At the HSE06 level, Sc2Ga3AlN6 in C2/m shows a minimum distance between any two atoms of 2.034 Å.
According to HSE06, magnesium-site silicon in wolframite-type MgMoO4 (25% Si) has an a of 4.566 Å, a b of 5.621 Å, a lattice parameter c of 4.878 Å, a mean dopant-site bond length (CN = 6) of 1.863 Å and a relative change in volume per atom of -3.849 %.
At the r2SCAN level, the (100) face of LaRuPdSi2 (lanthanum ruthenium palladium silicide) in I-4m2 (8.2 Å film) (remark: doubtful) shows an average DOS within approximately ±0.2 eV of the Fermi level of 0.509 states/eV per atom.
According to PBEsol, Na2TaNbO6 (sodium tantalum niobium oxide) in R3 has a compression modulus of 126 GPa.
According to r2SCAN, a neutral titanium antisite on the iridium site in TiIrO4 (titanium iridium oxide) in Pmn2_1 (48-atom cell) has an average DOS within approximately ±0.4 eV of the Fermi level of 0.270 states/eV per atom.
At the SOGGA level, indium-site cadmium in Mn-Pd-In compound Mn3Pd4In in I4/mmm (1 in 4) (remark: doubtful: it includes the strain energy of another functional's geometry) shows a substitution energy E_sub of 0.47 eV.
At the BLYP level, a neutral vacant iridium site in Mg-Ir-Cu compound Mg4IrCu3 in P4/mmm (32-atom cell, from the pure elements) (remark: doubtful: it includes the strain energy of another functional's geometry) shows an E_f of 1.21 eV.
At the N12-SX level, BaWO4 (barium tungsten oxide) in C2/c shows a calculated largest E_g near the Fermi energy of 6.596 eV and a calculated energy of the lowest unoccupied state relative to the highest occupied state of 6.596 eV.
According to PBEsol, the neutral oxygen interstitial in Y-In-Sn compound Y2In5Sn in Pbam (32-atom cell, from the pure elements) has an E_f of -2.22 eV.
According to r²SCAN+SOC, the (110) face of Pd2B (palladium boride) in Pnnm (13.8 Å film) has a work function Φ of 4.31 eV.
At the PBEsol+D3(BJ)-ATM+SOC level, O6 Sb2 U1 in C2/m shows a calculated E_g of 1.12 eV.
At the BEEF-vdW level, Co2Pt2Ni3 in C2/m shows a magnetization M of 0.90 μB/atom.